{"compound": "Pb2BeMgP4", "space_group": "#82", "method": "PET-OMAD-S (machine-learned potential)", "volume [Å³ per atom]": 23.2}
{"compound": "Al2In2Sb3As", "space_group": "#115", "method": "B3LYP", "theoretical smallest direct gap [eV]": 1.338}
{"compound": "LiK4I5", "space_group": "#166", "method": "PBEsol", "hole mass (harmonic mean over directions) [m_e]": 4.719, "shear modulus (Hill average) [GPa]": 5.68, "Young's modulus (Hill average) [GPa]": 14.98, "elastic constant C11 [GPa]": 18.24, "elastic constant C12 [GPa]": 10.52}
{"compound": "LaBrI2", "space_group": "#11", "method": "r2SCAN+D3(BJ)", "formation energy [eV per atom]": -2.21}